Formula & Symmetry & Case & Functional & Remark & Result \\
\hline
zinc-blende Si$_{0.5}$Ge$_{0.5}$ & F$\bar{4}$3m & pair made of a P-for-Si substitution and a Ge vacancy defect, ordered compound, not a random alloy, M$_{tot}$(q = 0) = 1 μB, M$_{tot}$(q = -1) = 0 μB & r2SCAN & the same atoms are lower as another defect; the carrier changes its orbital on the way; from an extrapolated curve; such barriers missed their lab check, and real ones can be far lower & classical electron capture barrier at charge 0 from the configuration coordinate diagram 1.90 eV; ΔE$_b$ for e⁻ capture (Marcus), initial charge state 0 0.05 eV; E$_b$,p (classical, CC diagram, q = -1 before capture) 0.00 eV; Marcus barrier for valence-band hole capture by the -1 charge state 0.00 eV \\
non-crystalline In–Ga–Zn oxide with [In]:[Ga]:[Zn] = 1:2:1 & - & In atom (bonded to 4 O; to 5 O without the defect; 2.45 Å from the defect) at an O vacancy (charge 0; the missing O was bonded to 1 In, 1 Ga and 1 Zn; nearest metals Ga at 1.6 Å, Zn at 1.8 Å, In at 2.5 Å, Zn at 3.2 Å and Ga at 3.3 Å) & r2SCAN & not checked against measurements; a learned potential made the glass; with the core hole its sign may differ & In 1s binding energy shift in the initial-state approximation, relative to the In mean in the pristine film 0.72 eV; In 1s binding energy shift without final-state effects, relative to the same atom in the absence of the defect 0.50 eV \\
formation of PtCCl$_2$O(g) from 1/2 Pt$_2$(CO)$_2$Cl$_4$(s) & - & molecular crystal, SG P42/m, 2 f.u./primitive cell & rev-vdW-DF2 & this method missed its lab check on differences between like compounds; probably too high, as the crystal has no thermal expansion or disorder & ΔS$_{sub}$(298 K, 1 bar) 198 J/(mol K) \\
interstitial H near the interface of Al2O3 on Ge(001) & - & 4.6 Å into the amorphous Al2O3 from interface 1, the upper (001) face of Ge against Al2O3, bonded to 1 O at charge +1, bonded to 2 Al at charge -1, Fermi level at the VBM of Ge, against H2 molecules & r2SCAN & one site in one model; not checked against measurements & defect formation energy in charge state -1 2.58 eV \\
zinc-blende SeZn & F$\bar{4}$3m & Pt interstitial & DD-RSH-CAM & a lower state may be missing; a further charge may be stable; this method missed its lab check & most positive stable charge state 2 e; lowest stable charge state q 0.00 e \\
freestanding HfO$_2$ membrane with (011) faces and 8 cation layers, derived from the polar oIII polymorph (Pca2_1) & - & bulk P along [001], NH-substituted surfaces (3 O replaced per 37 Å² on each) & r²SCAN+rVV10 & not checked against measurements; includes the effect of the field from its faces' net charge; it may have no barrier to the lower form; only metastable & surface excess stress per side of the slab, parallel to the 5.22 Å cell axis (negative if compressive) 0.34 N/m \\
Mo & Im-3m & randomly placed Ar atoms on Mo sites, 3.0 per 100 lattice sites & PBEsol & - & RMS atomic displacement from lattice sites 0.04 angstrom; largest principal strain against the perfect crystal at equal volume, in any cell, uncertain by up to 2 points 0.1 % \\
Al(CH$_3$)F$_2$ adsorbed on the Pt(111) surface & - & - & detailed balance with unit sticking on optB88-vdW//rev-vdW-DF2 & the same calculation in rev-vdW-DF2 missed its lab check on binding energies; a bond is so stretched that an adsorbate may be little more than its pieces & log10 k$_{des}$(200 °C) in s⁻¹ -1.1; log10 k$_{des}$(300 °C) in s⁻¹ 2.0; log10 k$_{des}$(400 °C) in s⁻¹ 4.2 \\
adsorbed I atom on CH$_2$CHCH$_2$-precovered Rh(111), CH$_2$CHCH$_2$ precoverage 3.0 × 10¹⁴ cm⁻² & - & 1.01 nm² surface supercell & rev-vdW-DF2 & - & nearest-neighbour I_ads–Rh_surf distance 2.67 angstrom \\
inverse spinel O$_4$SnZn$_2$ & P4$_1$22 & K-for-Zn substitution, 4c Wyckoff site, 4 O neighbors, mean distance 1.99 Å & r2SCAN & - & QTAIM charge of the K atom with the defect in the -1 charge state 0.81 e \\
bare RuAl(110) & - & C atom (bonded to H and 2 C, and to Ru of the surface; one of 3 alike) of intact adsorbed Pt(MeCp)Me3, coverage 1.00 per nm² & r²SCAN on r²SCAN+rVV10 geometries & partly dissociated, with a bond stretched by over 18%; at best metastable, as a reacted form is lower & Q$_{Bader}$ of C (ground state) -0.22 e; Bader charge on C in the core-hole state, including the charge of the hole -1.20 e; Bader electron gain ΔN of the adsorbate in response to core ionization (overestimates the transferred charge) 0.86; initial-state ΔBE(C 1s) range across like atoms (max − min) 0.27 eV \\
Pt(111)/wz-Al$_{0.67}$Sc$_{0.33}$N(0001)/Pt(111) heterostructure under short-circuit conditions & - & 8 cation planes thick, ordered alloy with zigzag chains of the rarer cation, fcc Pt strained to fit the film, abrupt single-domain model, polarized from bottom to top, with one N vacancy in the layer of cation plane 3 from the bottom, one per 55 Å², neutral cell, planes counted from the interface that the polarization points away from & r²SCAN+rVV10 & not checked against measurements & defect-induced band-edge shift in cation plane 7 (referenced to E$_F$) -0.16 eV; defect-induced band-edge shift in cation plane 8 (referenced to E$_F$) -0.07 eV \\
zirconium nitride (ZrN) & Fm$\bar{3}$m & O substituting for N at the cation-centred (111) coherent twin boundary & r2SCAN & not checked against measurements; the reference site may not be converged & E$_{seg}$ at the site nearest the fault plane, negative for binding -0.036 eV; Δγ per 1% of sites (dilute random solution estimate) -0.1 mJ/m² \\
amorphous Ga-Zn mixed oxide with a molar Ga-to-Zn ratio of 2:1 & - & Ga atom (bonded to 5 O at 1.85 to 2.02 Å), quenched, defect-free, sample ID 4 & r²SCAN with semicore states & such values missed their lab check; a learned potential made the glass & C_Q(⁷¹Ga) 8.8 MHz \\
ordered Hf$_{0.5}$Zr$_{0.5}$O$_2$ & Pc & pair made of an Al-for-Hf substitution and a W-for-Hf substitution, polar orthorhombic phase, Hf and Zr in alternate (001) planes, charge 0, spin 1/2, about C1 symmetry, nucleus: Al with 6 O at 1.89 to 2.13 Å, part of the defect, 3.76 Å from the atom with the most spin & DD-PBE0 on HSE06 geometries & the isotropic part lacks core polarization & isotropic ²⁷Al HFCC -0.28 MHz; ²⁷Al dipolar hyperfine coupling b (A$_∥$ = a$_{iso}$ + 2b) 0.37 MHz \\
a-CaMgSi$_2$O$_6$ & - & reaction Si-O + HF → Si-F + H-O of one molecule with one Si-O bond, one representative site, d(Si–O) = 1.65 Å, ∠Si–O–Si = 121°, attacked Si bound to 4 O, leaving O to 2 Si & r²SCAN+rVV10 & this method missed its lab check on reaction energies; a learned potential made the glass; other bonds change too; the search is unsure in glasses with a metal & ΔG$_{rxn}$ (25 °C, each gas at 1 bar) 0.75 eV; ΔG$_{rxn}$ (400 °C, each gas at 1 bar) 1.33 eV; ΔG$_{rxn}$ (900 °C, each gas at 1 bar) 2.07 eV \\
HfO$_2$/Si(001) & - & O vacancy with added H (charge +1; 1.7 Å into the amorphous HfO2 from the interface; nearest its centre are H at 0.0 Å, O at 1.0 Å and O at 2.2 Å) in a stack & PBEsol on HSE06 geometries & atoms' shifts narrowly missed their lab check; one small model of the interface; atoms move off their sites; the passivant doesn't stay bonded at the defect & initial-state O 1s XPS shift produced by the defect at a single atomic site 1.0 Å from its center 1.51 eV; initial-state O 1s XPS shift produced by the defect at a single atomic site 2.2 Å from its center 0.26 eV; initial-state O 1s XPS shift produced by the defect at a single atomic site 2.6 Å from its center 0.33 eV; initial-state O 1s XPS shift produced by the defect at a single atomic site 2.7 Å from its center 0.26 eV; initial-state Si 2p XPS shift produced by the defect at a single atomic site 2.7 Å from its center 0.13 eV; initial-state Hf 4f XPS shift produced by the defect at a single atomic site 2.8 Å from its center 0.29 eV \\
Ir(111)-(2×2) with 0.25 ML of O in fcc sites & - & O atom (in C3CoNO4; bonded to N) of reacted Co(CO)3(NO) (split into C2CoNO3 (on Ir) and CO (on Ir and O)), adsorbed at a surface density of 0.98 × 10¹⁴ per cm² & r²SCAN on r²SCAN+rVV10 geometries & other products may be lower & Q$_{Bader}$ of O (ground state) -0.44 e; Bader charge on O in the core-hole state, including the charge of the hole -0.45 e; Bader electron gain ΔN of the adsorbate in response to core ionization (overestimates the transferred charge) 0.94 \\
(0001) face of wurtzite-structure ZnO after hydroxylation, carrying 5.6 OH bridges per nm² & - & Si atom (bonded to 3 H and Si, and to O of the surface) of intact adsorbed Si2H6, adsorbed at a surface density of 0.92 × 10¹⁴ per cm² & r²SCAN+rVV10 & the slab has an unscreened polarization field; at best metastable, as a reacted form is lower; a bond of the surface opens & shortest Si–H bond length 1.49 angstrom; largest bond length d(Si–H) 1.64 angstrom; bonded Si–Si distance 2.46 angstrom; Si–O bond length to the surface 1.69 angstrom; Δz above the uppermost heavy atom of the adsorbate-free surface 1.2 angstrom \\
aqueous [Ce(H2PO4)2(H2O)7]²⁺ & - & tricapped trigonal prismatic, singlet, ligand bound by 2 phosphoryl O, protonated at phosphoryl O ×4; ligand, in any protonation state: phosphate & ωB97M-V/SMD//B3LYP-D4 with 12 explicit outer waters & - & total charge on the outer waters from IAO population analysis 0.76 e \\
Ru substituting for Si at the coincidence interface of C54 TiSi2(001) with Ru(0001) & - & interface of 1:3 surface cells with one solute atom in each 0.79 nm², lattices rotated 29.9° relative to each other, Ru strain components 2% and 1.4%, shortest cell edge a and longest c & r2SCAN & this method missed its lab check; an idealized interface, with no sites tried inside the Ru; the conductor would break within itself first & Rice-Wang strengthening energy per solute atom (positive = strengthening, negative = embrittling), solute remaining on the TiSi$_2$ surface -1.07 eV; solute-induced change in the work of separation per unit area, with the solute left on the TiSi$_2$ fracture surface -0.22 J m⁻² \\
post-reaction adduct of the gas-phase exchange reaction TaI$_5$ + Al(N(CH$_3$)$_2$)3 → Ta(N(CH$_3$)$_2$)I4 + Al(N(CH$_3$)$_2$)2I & - & calculated as a singlet & PW6B95-D3(BJ)//ωB97X-D3(BJ) & not checked against measurements & ΔH(298 K) relative to separated reactants -133.0 kJ mol⁻¹ \\
amorphous In-Ga mixed oxide with a molar In-to-Ga ratio of 1:5 & - & O atom (bonded to 3 Ga; 3.93 Å from the defect) at interstitial H (charge -1; as H on metal; nearest metals Ga at 1.6 Å, Ga at 1.9 Å, Ga at 2.6 Å, Ga at 2.9 Å and Ga at 3.0 Å) & r2SCAN & not checked against measurements; a learned potential made the glass; usually not the lowest form at this charge; without the cell's charged background, about 0.2 eV higher per unit of positive charge; with the core hole its sign may differ & O 1s binding energy shift in the initial-state approximation, relative to the O mean in the pristine film 0.25 eV; O 1s binding energy shift without final-state effects, relative to the same atom in the absence of the defect -0.01 eV \\
amorphous Ga-Zn mixed oxide with a molar Ga-to-Zn ratio of 5:1 & - & Ga atom (bonded to 4 O; 3.11 Å from the defect) at interstitial H (charge -1; as a hydroxyl; nearest metals Ga at 2.3 Å, Ga at 2.4 Å, Ga at 2.4 Å, Zn at 2.7 Å and Ga at 3.1 Å) & r2SCAN & such values missed their lab check; a learned potential made the glass; metals trap two of the electrons; includes a lasting rearrangement of the glass & C_Q(⁷¹Ga) -25.1 MHz; quadrupolar asymmetry 0.39 \\
Co substituting for Si at the (101) twin boundary in C54 TiSi$_2$ & - & 2.49 solutes/nm², a < b < c setting & LDA + Landauer transport & the same calculation in r2SCAN missed its lab check on pure metals' clean boundaries; the functionals differ widely on the added resistance; what a magnetic solute adds depends strongly on the functional; the functionals differ on the solute's moment; may not be converged; its magnetic state is unsure & solute-induced increase in specific grain boundary resistance 0.075 fΩ m²; resistance-area product 1.05 fΩ m²; mean electron reflectivity 40.3 %; Landauer conductance per unit area 0.3829 ×10¹⁵ S/m² \\
threefold-coordinated (sp²) amorphous BN & - & reaction B-N + HCl → B-Cl + H-N of one molecule with one B-N bond, one site selected for a low-lying product, d(B–N) = 1.51 Å, ∠B–N–B = 105° and 135° involving this bond, attacked B with 3 N neighbors, leaving N with 3 B & r²SCAN+rVV10 & this method missed its lab check on reaction energies; the glass is a bond-switching model; the molecule splits at another bond first & E(product) − E(empty glass) − E(free molecule) -2.53 eV \\
gas-phase dissociative ionization e⁻ + MnCp(CO)2(PH3) → Mn(CO)2(PH3) + Cp⁺ + 2 e⁻ & - & - & PBE0-D3(BJ)//ωB97X-D3(BJ) & not checked against measurements; the double hybrid and the other functionals disagree & 0 K thermochemical limit for the reaction 12.52 eV \\
TiO$_2$ (anatase, 12 f.u.) with Ti partially replaced by 4 Zn and 8 Ta & - & lowest-energy arrangement identified, zero stress, space group P$\bar{1}$, ideal anatase cell setting with a ≤ b & PBEsol & not checked against measurements & length of lattice vector a 3.848 angstrom; b-axis lattice constant 3.872 angstrom; lattice parameter c 10.319 angstrom; cell volume divided by the number of formula units 38.43 Å³; largest cell-angle deviation Δθ$_{max}$ from 90° 0.4 deg \\
beta-N$_4$Si$_3$ & - & Pd-for-Si substitution, charge -2, spin 1, about Cs symmetry, nucleus: Si with 4 N at 1.66 to 1.75 Å, 3.19 Å from the atom with the most spin, mean of 2 alike & HSE06 & the isotropic part lacks core polarization & ²⁹Si isotropic hf coupling (A$_{xx}$ + A$_{yy}$ + A$_{zz}$)/3 4.25 MHz; b(²⁹Si) (A∥ = a + 2b) -0.66 MHz \\
gaseous Pt(O2CH) & - & name: (formato)platinum & binary-encounter-Bethe (BEB) theory on G0W0 levels//ωB97X-D3(BJ) & not checked against measurements & total ionization cross section at an incident electron energy of 70 eV 13.0 Å²; total ionization cross section at an incident electron energy of 100 eV 12.9 Å²; total ionization cross section at an incident electron energy of 200 eV 10.7 Å²; total ionization cross section at an incident electron energy of 500 eV 6.52 Å²; total ionization cross section at an incident electron energy of 1000 eV 4.01 Å² \\
non-crystalline In–Ga–Zn oxide with [In]:[Ga]:[Zn] = 1:3:6 & - & O atom (bonded to 4 Zn; 3.20 Å from the defect) at interstitial H (charge +1; as a hydroxyl; nearest metals Zn at 2.3 Å, Zn at 2.4 Å, Zn at 2.8 Å, Zn at 2.9 Å and In at 2.9 Å) & LAK on r²SCAN geometries & such values missed their lab check; a learned potential made the glass & ¹⁷O quadrupolar coupling constant C_Q -0.94 MHz \\
one palladium atom incorporated on the silicon sublattice in the outermost plane of the silicon-terminated (111) face of CoSi$_2$ & - & - & BEEF-vdW on rescaled rev-vdW-DF2 geometries & the same calculation in rev-vdW-DF2 missed its lab check on pure metals; the thin clean slab is slightly more stable with its upper planes slid & reaction energy ΔE for host + Pd(s) → Pd-substituted host + Si(s) 0.83 eV; segregation energy relative to the equivalent site 6.1 Å below the surface (negative if this site is favored) -0.04 eV \\